Task: estimate the DFT-r2SCAN result for zinc-blende gallium(III) antimonide in No. 216.
Answer: lattice parameter a 6.134 Å
As measured, GaSb (F-43m) has a = 6.095 Å (zincblende, 77 K).

Task: estimate the DFT-r2SCAN result for tetragonal ZrTa₂NbN₄ in No. 99.
Answer: lattice parameter a 3.110 Å and lattice parameter c 9.091 Å

Task: estimate the DFT-r2SCAN result for lead substituting for phosphorus (PbP) (next to 3 P and 1 Ru) in monoclinic ruthenium tetraphosphide (substitution level 1/24).
Answer: lattice parameter a 4.749 Å, unit-cell parameter b 4.750 Å, lattice parameter c 7.183 Å, doped-site bond distance d_avg, averaged over the 4 nearest neighbours 2.535 Å and change in average atomic volume 3.145 %

Q: What does DFT-r2SCAN give for trigonal CoCuSnBi in No. 156?
A: The lattice parameter a is 4.085 Å and the lattice parameter c is 5.168 Å.

Task: estimate the DFT-r2SCAN result for In substituting for Pt in Pt3Al in Pm-3m (1 in 24).
Answer: lattice parameter a 3.904 Å, doped-site bond distance d_avg, averaged over the 12 nearest neighbours 2.801 Å and change in average atomic volume 1.086 %

Q: What does DFT-r2SCAN give for tetragonal V₂MoCr in No. 123?
A: The lattice parameter a is 2.979 Å, the lattice parameter c is 5.967 Å, the ρ_calc is 7.835 g/cm^3, the mean nearest-neighbour distance is 2.563 Å and the minimum nearest-neighbour distance is 2.543 Å.

Task: estimate the DFT-r2SCAN result for germanium substituting for iron (GeFe) in tetragonal iron hemiboride (substitution level 1/16).
Answer: lattice parameter a 5.114 Å, lattice parameter c 4.222 Å, doped-site bond distance d_avg, averaged over the 15 nearest neighbours 2.541 Å and change in average atomic volume 0.600 %

Q: What does DFT-r2SCAN give for HfNb2CN2 in I4mm?
A: The lattice parameter a is 3.150 Å and the lattice parameter c is 13.66 Å.

Q: What does DFT-PBEsol give for hexagonal Ir₃Co in No. 187?
A: The lattice parameter a is 2.690 Å, the lattice parameter c is 8.503 Å, the ρ_calc is 19.80 g/cm^3, the mean nearest-neighbour distance is 2.588 Å and the minimum nearest-neighbour distance is 2.554 Å.

Q: What does DFT-PBEsol give for tin substituting for indium (SnIn) in tetragonal U₂Ir₂In in No. 127 (substitution level 1/6)?
A: The lattice parameter a is 7.596 Å, the lattice parameter c is 3.463 Å, the doped-site bond distance d_avg, averaged over the 14 nearest neighbours is 3.239 Å and the change in average atomic volume is 0.077 %.

Task: estimate the DFT-r2SCAN result for aluminum substituting for boron (AlB) in perovskite-type LaRh₃B (25% Al-doped).
Answer: lattice parameter a 4.335 Å, doped-site bond distance d_avg, averaged over the 6 nearest neighbours 2.335 Å and change in average atomic volume 5.418 %

Task: estimate the r²SCAN+rVV10 result for MoVSe2Te2 in Pm.
Answer: lattice parameter a 5.995 Å, unit-cell parameter b 3.425 Å, lattice parameter c 13.56 Å, ρ_calc 6.678 g/cm^3, mean nearest-neighbour distance 2.568 Å and β (conventional cell) 90.35 degrees

Q: What does DFT-r2SCAN give for Ga substituting for Al (site 3 of 3) in FeCo6Al5 in C2/m (1 in 15)?
A: The lattice parameter a is 4.004 Å, the unit-cell parameter b is 12.04 Å, the lattice parameter c is 5.645 Å, the doped-site bond distance d_avg, averaged over the 8 nearest neighbours is 2.458 Å and the change in average atomic volume is 0.175 %.

Q: What does DFT-r2SCAN give for zirconium substituting for lutetium (ZrLu) in trigonal lutetium(III) hydride (substitution level 1/6)?
A: The lattice parameter a is 6.055 Å, the lattice parameter c is 6.297 Å, the doped-site bond distance d_avg, averaged over the 11 nearest neighbours is 2.122 Å and the change in average atomic volume is -2.817 %.

Task: estimate the DFT-r2SCAN result for beryllium substituting for germanium (BeGe) in α-germanium(II) telluride (substitution level 1/16).
Answer: lattice parameter a 4.167 Å, lattice parameter c 11.25 Å, doped-site bond distance d_avg, averaged over the 6 nearest neighbours 3.053 Å and change in average atomic volume 0.318 %

Task: estimate the DFT-r2SCAN result for orthorhombic BaMgLa₂O₅ in No. 71.
Answer: lattice parameter a 3.889 Å, unit-cell parameter b 6.054 Å and lattice parameter c 11.90 Å

Task: estimate the DFT-r2SCAN result for rhombohedral In₄GaN₅ in No. 160.
Answer: lattice parameter a 3.464 Å and lattice parameter c 42.61 Å

Task: estimate the r²SCAN+rVV10 result for platinum substituting for tantalum (PtTa) in rhombohedral tantalum disulphide (TaS₂) in No. 166 (25% Pt-doped).
Answer: lattice parameter a 3.410 Å, lattice parameter c 35.41 Å, doped-site bond distance d_avg, averaged over the 6 nearest neighbours 2.364 Å and change in average atomic volume 0.691 %

Task: estimate the DFT-HSE06 result for nitrogen substituting for oxygen (NO) (next to 3 Ge) in orthorhombic TiGeO₄ in No. 47 (3.12% N-doped).
Answer: lattice parameter a 2.900 Å, unit-cell parameter b 6.388 Å, lattice parameter c 6.386 Å, doped-site bond distance d_avg, averaged over the 3 nearest neighbours 1.955 Å and change in average atomic volume 0.426 %

Task: estimate the DFT-PBEsol result for Hg substituting for Ga (site 3 of 3) in Sr2Ir3AgGa4 in C222 (1 in 12).
Answer: lattice parameter a 6.075 Å, unit-cell parameter b 6.069 Å, lattice parameter c 10.54 Å, doped-site bond distance d_avg, averaged over the 5 nearest neighbours 2.732 Å and change in average atomic volume 1.430 %

Q: What does DFT-r2SCAN give for Pb substituting for Al in Ti2IrPtCu2Al2 in P-4m2 (1 in 8)?
A: The lattice parameter a is 4.334 Å, the lattice parameter c is 6.136 Å, the doped-site bond distance d_avg, averaged over the 8 nearest neighbours is 2.799 Å and the change in average atomic volume is 2.192 %.

Task: estimate the r²SCAN+D3(BJ) result for tantalum substituting for tin (TaSn) (site 1 of 2) in triclinic ZrSnS₄ in No. 1 (substitution level 1/4).
Answer: lattice parameter a 3.661 Å, unit-cell parameter b 6.370 Å, lattice parameter c 12.36 Å, doped-site bond distance d_avg, averaged over the 6 nearest neighbours 2.468 Å and change in average atomic volume -1.294 %

Q: What does DFT-r2SCAN give for cubic Nb₆NiAu in No. 200?
A: The lattice parameter a is 5.148 Å.

Task: estimate the DFT-r2SCAN result for tetragonal Ca₂Sc₂Sb₂P in No. 139.
Answer: lattice parameter a 4.878 Å, lattice parameter c 16.07 Å, ρ_calc 3.860 g/cm^3, mean nearest-neighbour distance 2.746 Å and minimum nearest-neighbour distance 2.439 Å